- zinc-blende ZnS (F-43m), interstitial Ag, with the pure elements as reservoirs: rev-vdW-DF2 with HSE06 band edges (remark: a lower state may be missing; not checked against measurements) formation energy with Fermi level in mid gap 2.41 eV, most stable charge with Fermi level in mid gap 1 e
- Ni(Me-amd)2 → SiH₂I₂ thermal ALD cycle for NiSi on Ni/Si-terminated NiSi(010) (axes b < a < c), doses: 10 Pa for 2 s then 100 Pa for 10 s, with 5 s purges, Me-amd: N,N'-dimethylacetamidinate: a mean-field microkinetic model on RPBE//rev-vdW-DF2 (worse than guessing on published processes) (remark: this model missed its lab check; may include a sideways shift of the top layer, which this method favours; growth from the precursor alone may be false; the precursor already loosens a ligand as it lands; the model has no sink for the precursor's carbon, so any that stays limits growth; some by-products' volatility is assumed; saturation is unsure, as dense layers rebuild the surface; unlimited, CVD-like growth from an endless supply of gas, off the film's composition, with solid C favoured) net Ni growth per cycle (400 °C) 7000 atoms/nm², net Si growth per cycle (400 °C) 1.4 atoms/nm²
- GaAlSb2 (P-4m2), Mo on Ga's site, an ordered alloy, in the growth that favours it most, with chemical potentials relative to the elements of -0.18 eV for Mo and -0.41 eV for Ga: r²SCAN+rVV10 with HSE06 band edges (remark: the defect may not keep this charge in a larger cell; not checked against measurements) formation energy with Fermi level at valence band top (charge -2) 5.48 eV
- Pb-doped In₂O₃ (Ia-3, 6.25% of In sites substituted, 1.9×10²¹ cm⁻³), periodic array of neutral dopants, site beside 6 O, at the undoped r2SCAN lattice, site symmetry 2, no spin-orbit coupling: LAK on r²SCAN geometries (remark: not checked against measurements; another form is close in energy, and other methods may prefer it; its carriers are neither clearly free nor bound) magnetic moment per dopant 0.70 μB, magnetic moment on Pb 0.23 μB, magnetic moment on Pb's neighbors 0.39 μB
- Si₀.₅Ge₀.₅(100)-(2×1):H with one H per dimer atom, C atom (in C9H17N2Zr; bonded to 3 H and N; one of 4 alike) of the adsorbed product of the step Si-H* + ZrCp(NMe2)3 → Si-Zr(C5H5)(NMe2)2* + HNMe2, coverage 0.82 per nm²: r²SCAN ΔSCF on r²SCAN+rVV10 geometries (remark: its lab check passed, but had no case like this; one random arrangement of the alloy; the product may have lower forms) core-level C 1s binding energy (from the vacuum level of the adsorbate-free surface, calibrated to one measured line) 290.46 eV
- α-cristobalite SiO₂(101) at a single-silanol coverage of 4.9 groups/nm², etch step (*O)3SiF + HF(g) → (*O)2SiF2 + *OH (HF breaking the Si-O back bond; biaxially strained by -2%), 1.57 nm² cell: rev-vdW-DF2//r²SCAN+rVV10 (remark: not checked against measurements) adsorption energy before reaction (negative if bound) -0.64 eV, reaction energy (from the separated reactants to the product) 0.19 eV, reaction energy (from the separated reactants to the product, at the best site found) -0.39 eV
- interstitial H in amorphous In-Ga-Zn oxide (In:Ga:Zn = 1:1:2): HISS (remark: a learned potential made the glass; the activation energy is too high, to judge by measurements) standard deviation over samples of the long-range migration barrier from the deepest site (charge +1) 0.16 eV
- CH₂NH₂/Ni₂Al₃(101̄1) (Al-terminated): RPBE//rev-vdW-DF2 (remark: the same calculation in rev-vdW-DF2 missed its lab check) formation energy (against CH4(g), NH3(g) and H2(g)) 0.35 eV